- a-InGaZnO4 (low density, 5.53 g/cc), Zn atom (neighbours O at 1.94, 1.99, 2.04 and 2.35 Å; nearest metal Ga at 2.96 Å; 6.34 Å from the defect) at an O vacancy holding one H (charge 0; as H on metal; the missing O was bonded to 1 In, 2 Ga and 1 Zn; nearest metals Ga at 1.8 Å, In at 2.5 Å, Ga at 2.6 Å, Zn at 2.6 Å and Zn at 3.3 Å): LAK on r2SCAN geometries (remark: not checked against measurements; a learned potential made the glass; it may ionize in a larger cell; the isotropic part lacks core polarization; this form is never the stable one in HSE06) isotropic ⁶⁷Zn hyperfine coupling constant 15.8 MHz, ⁶⁷Zn hyperfine coupling Axx (smallest-magnitude principal value) 15.5 MHz, principal value of A(⁶⁷Zn) with the second-largest magnitude 15.6 MHz, principal ⁶⁷Zn HFCC (largest in magnitude) 16.3 MHz